With r2SCAN, we obtain for Y2Al3B3N8 [Pm] a calculated band gap of 1.77 eV.